First-principles data

| compound | space group | system | theory | result |
|---|---|---|---|---|
| W | Im-3m | Pt on W's site at the 1/2⟨111⟩ edge dislocation, Burgers vector 1/2⟨111⟩, line along ⟨112⟩, glide plane (110), one defect per 7.7 Å of line | PBEsol | nearest-neighbor distance of Pt in the bulk 2.77 angstrom; Löwdin charge of Pt in the bulk 0.40 e |
| Al | Fm-3m | Pt on Al's site at the 1/2⟨110⟩ edge dislocation, Burgers vector 1/2⟨110⟩, line along ⟨112⟩, glide plane (111), one defect per 9.8 Å of line | PBEsol | nearest-neighbor distance of Pt in the bulk 2.79 angstrom; Löwdin charge of Pt in the bulk 0.47 e |
| Cu | Fm-3m, #225 | substitutional Pt on the Cu site at the 1/2⟨110⟩ edge dislocation, 1/2⟨110⟩(111) slip system, dislocation line along ⟨112⟩, one defect every 8.7 Å along the dislocation | PBEsol | nearest-neighbor distance of Pt in the bulk 2.56 angstrom; Löwdin charge of Pt in the bulk -0.26 e |
| Mo | Im-3m, #229 | Pt solute substituting for Mo at the screw dislocation with Burgers vector 1/2⟨111⟩, b = 1/2⟨111⟩, line direction ⟨111⟩, defect spacing of 8.1 Å along the line | PBEsol | shortest bond length of Pt at the dislocation core 2.67 angstrom; Löwdin charge on Pt at the dislocation core 0.32 e; distance from the dislocation core center to the most stable site 1.7 angstrom; Voronoi excess volume of its most favourable core site before segregation 3.3 % |